DFT results

We ran DFT-r2SCAN on Li3RhH4 in Cmcm and found that its lattice vibrational free energy at 50 K is 126 meV per atom, its lattice vibrational free energy at 100 K is 125 meV per atom, its lattice vibrational free energy at 200 K is 119 meV per atom, its lattice vibrational free energy at 298 K is 107 meV per atom, its lattice vibrational free energy at 600 K is 45 meV per atom and its lattice vibrational free energy at 1000 K is -85 meV per atom.